Simulation summary

| Compound | System | Functional | Remark | Isotropic 177Hf hyperfine parameter at the most spin-polarized atom in charge state -1 [MHz] |
|---|---|---|---|---|
| O vacancy with 2 La substituting for 2 neighboring Hf near the a-HfO2/a-SiO2 interface | distance from interface 1 into the amorphous HfO2: 2.7 Å | DFT-HSE06 | one site in one model; this method missed its lab check | 96.6 |